Computed values

Si(100)-(2×1) with Cl-saturated dimers (1 Cl on each dimer Si), one impact of a neutral 25 eV Ne atom, 0° incidence, line of flight 1.91 Å from Si located 1.2 Å under the top and 0.14 Å from Si located 2.5 Å under the top, surface temperature 0 K, at the frame of greatest force on the projectile
functional: PBEsol on r2SCAN geometries
remark: not checked against measurements; one trajectory, not a mean
E_pot relative to the resting slab plus the isolated projectile: 15.81 eV

β-Si3N4(0001) with 6.0 NH2 and 6.0 NH per nm², one impact of a neutral 25 eV Ar atom, incident along the normal, on a line that passes 1.55 Å from H 0.1 Å above the top and 0.40 Å from H 0.8 Å below the top, slab at 0 K, at the moment of the greatest force on the projectile
functional: r2SCAN
remark: not checked against measurements; one trajectory, not a mean
E_pot relative to the resting slab plus the isolated projectile: 10.68 eV